Computed values

Formula & Symmetry & Method & Remark & Result \\
\hline
orthorhombic Mg3Rh2In & Cmmm & DFT-r2SCAN & - & density of states at the Fermi energy 0.40 per eV per atom \\
Ti2NiGe2 & C2/m & DFT-r2SCAN & - & single-crystal elastic constant C11 255 GPa; single-crystal elastic constant C12 122 GPa; single-crystal elastic constant C13 81.6 GPa; single-crystal elastic constant C22 228 GPa; single-crystal elastic constant C23 120 GPa; single-crystal elastic constant C33 252 GPa \\
hexagonal SrBi2O(BO3)2 & P63/m & DFT-HSE06 & - & theoretical minimum direct energy gap 4.07 eV; theoretical electronic band gap Eg with SOC included 3.38 eV; theoretical min. direct gap (incl. SOC) 3.40 eV \\
LaRh2Sn4 & Pnma & DFT-r2SCAN & - & bulk modulus K 100 GPa \\
orthorhombic LaNi2PtB & Imma & DFT-r2SCAN & - & theoretical band gap Eg 0.00 eV \\
BaCaZnP2 & Cmc21 & r2SCAN+rVV10 shifted to the HSE06 gap & - & long-wavelength limit of the optical refractive index n∞ 2.89; high-frequency relative permittivity 8.36; optical constant n at 589 nm 3.35; static electronic birefringence 0.221; optical birefringence at 589 nm 0.198; lowest photon energy with direct absorption coefficient α_dir ≥ 1 μm⁻¹ 1.39 eV \\
orthorhombic SrAu5Ga2 & Immm & DFT-r2SCAN & - & real part of the relative permittivity at 633 nm -13; ε2 at 633 nm 18 \\
rhombohedral SrCaAu4Sn2 & R-3m & DFT-r2SCAN & - & elastic shear modulus 13.0 GPa; tensile modulus 35.9 GPa; Poisson's ratio ν 0.38; D_calc 10.4 g cm⁻³; inverse volume compressibility 36.8 GPa; Ranganathan–Ostoja-Starzewski anisotropy index 6.4 \\
orthorhombic HfWCr & Imma & DFT-r2SCAN & - & elastic shear modulus 85.5 GPa; tensile modulus 220 GPa; Poisson's ratio ν 0.29; D_calc 13.8 g cm⁻³; inverse volume compressibility 169 GPa; Ranganathan–Ostoja-Starzewski anisotropy index 0.13 \\
BaAsF & C2/m & r2SCAN+rVV10 & - & real part of the relative permittivity at 633 nm 6.1; ε2 at 633 nm 7.7 \\
monoclinic Ca4Ni2RhC5 & C2/m & DFT-r2SCAN & metallic, and in good metals electrons carry most of the heat & Pugh ratio (K/G) 2.85; vl 5.80 km/s; transverse sound velocity 2.84 km/s; Debye-averaged speed of sound 3.18 km/s; Debye temperature θD 376 K; minimum phonon thermal conductivity 1.0 W m⁻¹ K⁻¹ \\
tetragonal Sr2Cu3AlGe4 & P-4m2 & DFT-r2SCAN & - & E_form -0.41 eV atom⁻¹ \\
monoclinic lead manganite (PbMnO3) & C2/c & r2SCAN+U & - & energy above hull (E_hull) 91 meV per atom; D_calc 8.72 g cm⁻³; formation energy per atom including spin-orbit coupling -1.539 eV atom⁻¹ \\
La3MnC3 & Cmcm & DFT-r2SCAN & - & mean atomic volume 18.7 A^3/atom \\
monoclinic BaSn2F6 & C2/c & DFT-r2SCAN & - & barium 5p occupation number per atom 5.9; Ba 5p-band center vs. VBM (occupied states) -11.43 eV; tin 5s occupation number per atom 1.6; Sn 5s-band center vs. VBM (occupied states) -3.72 eV; tin 5p occupation number per atom 1.0; Sn 5p-band center vs. VBM (occupied states) -3.59 eV \\
orthorhombic Pb2Al2Si2O9 & Pbcn & DFT-r2SCAN & - & average electron effective mass 0.71 m_e \\
rhombohedral LiBi(BO3)2 & R-3 & DFT-HSE06 & - & theoretical band gap Eg 3.18 eV \\
orthorhombic SrCaAg2 & Pmma & DFT-r2SCAN & - & E_form -0.29 eV atom⁻¹ \\
hexagonal Sc3AsTe3 & P63/m & r2SCAN+rVV10 & - & interband imaginary permittivity ε″ at 3 eV 8.6; interband imaginary permittivity ε″ at 5 eV 5.7 \\
tetragonal K3MnH5 & I4/mcm & DFT-r2SCAN & - & bulk modulus K 16 GPa \\
BaNi2As2 & C2/c & DFT-r2SCAN & - & density of states at the Fermi energy 0.69 per eV per atom \\
Sr16V8O31 & P1 & r2SCAN+U shifted to the HSE06 gap & - & long-wavelength limit of the optical refractive index n∞ 2.27; high-frequency relative permittivity 5.15; optical constant n at 589 nm 2.71; static electronic birefringence 0.313; optical birefringence at 589 nm 1.382; lowest photon energy with direct absorption coefficient α_dir ≥ 1 μm⁻¹ 1.68 eV \\
rhombohedral Cs2TiPo3O12 & R-3m & DFT-r2SCAN & - & me* in the ab plane 0.52 m_e; electron effective mass along the c axis 0.39 m_e \\
cubic Ba2GdAmO6 & Fm-3m & r2SCAN shifted to the HSE06 gap & - & long-wavelength limit of the optical refractive index n∞ 2.10; high-frequency relative permittivity 4.40; optical constant n at 589 nm 2.17; V-number 21; lowest photon energy with direct absorption coefficient α_dir ≥ 1 μm⁻¹ 3.44 eV; theoretical E_onset − Eg 0.09 eV \\
monoclinic Ni6OF11 & Cm & r2SCAN+U & - & elastic shear modulus 43.3 GPa; tensile modulus 116 GPa; Poisson's ratio ν 0.34; D_calc 4.81 g cm⁻³; inverse volume compressibility 122 GPa; Ranganathan–Ostoja-Starzewski anisotropy index 2.9 \\
Ca2CrN3 & P-1 & DFT-r2SCAN & - & energy separation ΔE to the next valence band 1.08 eV \\
Sc3TiAl8 & R3m & DFT-r2SCAN & - & elastic shear modulus 85.5 GPa; tensile modulus 199 GPa; Poisson's ratio ν 0.17; D_calc 3.16 g cm⁻³; inverse volume compressibility 99.1 GPa; Ranganathan–Ostoja-Starzewski anisotropy index 0.02 \\
hexagonal Pr12Re5C15 & P-62m & DFT-r2SCAN & - & E_form -0.37 eV atom⁻¹ \\
tetragonal La5CO4 & I4/m & DFT-r2SCAN & - & shortest La–O distance 2.56 Å; shortest La–C distance 2.61 Å \\
monoclinic CeAc2NiO6 & C2/m & r2SCAN+U & - & average on-site plus induced spin moment μs per Ni 2 Bohr magnetons \\
rhombohedral CaAu3Al7 & R-3c & DFT-r2SCAN & - & bulk modulus K 101 GPa \\
monoclinic HfF4·3H2O & P21/c & r2SCAN+rVV10 & - & pressure derivative of the band gap -59.8 meV/GPa; theoretical dE_g/d ln V 1.62 eV; theoretical dE_g^dir/d ln V 1.83 eV; inverse volume compressibility 27.2 GPa \\